DFT results

Compound; Case; Functional; ECN of W; d_mean(W), bond length [angstrom]; ECN of O; d_mean(O), bond length [angstrom]
polar Pca2₁ Hf0.5Zr0.5O2 with cation-site fractions of 6.25% Zn and 6.25% W; stress-free, one quasi-random Hf14Zr14Zn2W2O64 cell; r2SCAN+rVV10; 6.3; 1.968; 3.3; 2.114